Calculated properties

Compound  Space group  Method  Result
K₂O₁₂PuW₃  #166  HSE06  calculated minimum direct band gap 2.79 eV
Cs2NpO4(O2)  Immm  HSE06  calculated minimum direct band gap 2.70 eV; calculated band gap with SOC 2.57 eV
avogadrite (KBF4)  Pnma  GW (G0W0@r2SCAN)  calculated minimum direct band gap 13.83 eV; Z factor at the valence band edge 0.84; quasiparticle renormalization factor Z at the CBM 0.92
FNa₂NbO₃  #129  HSE06  calculated minimum direct band gap 4.10 eV; calculated band gap with SOC 3.23 eV
LuNaO₃Pd  #12  HSE06  calculated minimum direct band gap 2.59 eV; calculated band gap with SOC 2.29 eV
lithium phosphinate (LiH₂PO₂)  #12  HSE06  calculated minimum direct band gap 6.82 eV; calculated band gap with SOC 6.74 eV
aluminium monosulfide (AlS)  #12  HSE06  calculated minimum direct band gap 2.35 eV; calculated band gap with SOC 2.10 eV
Cu₂I₆Tc  #148  HSE06  calculated minimum direct band gap 1.23 eV
ClF₅Np₂  #71  HSE06  calculated minimum direct band gap 3.90 eV
C12H9InO6  Pmc21  HSE06  calculated minimum direct band gap 3.20 eV; calculated band gap with SOC 3.20 eV
RbCmTe₄  #125  HSE06  calculated minimum direct band gap 0.98 eV; calculated band gap with SOC 0.73 eV
Cu₂HgSe₂SnTe₂  #5  HSE06  calculated minimum direct band gap 0.37 eV; calculated band gap with SOC 0.24 eV; calculated lowest direct bandgap including spin-orbit interaction 0.24 eV